At the PET-OMat-S (machine-learned potential) level, tetragonal Co3IrZr2Si4 (P-4m2) shows a lowest optical phonon at the zone centre (negative if imaginary) of 77.15 cm⁻¹.

According to PET-OMat-S (machine-learned potential), cubic AlHf3 (Pm-3n) (remark: without LO-TO splitting) has a highest zone-center phonon frequency of 248 cm-1.